Computed values

1. pseudobrookite-type Sc2TiO5: DFT (r2SCAN) r2SCAN electronic dielectric constant 4.44
2. barium selenite (space group R3m, #160): DFT (r2SCAN) r2SCAN electronic dielectric constant 3.64
3. ZnAlF5 (space group C2/c, #15): DFT (r2SCAN) r2SCAN electronic dielectric constant 2.12
4. wurtzite AgBr (space group P63mc): DFT (r2SCAN) r2SCAN electronic dielectric constant 3.96; vs measured: AgBr (NaCl type, Fm-3m): electronic permittivity 4.62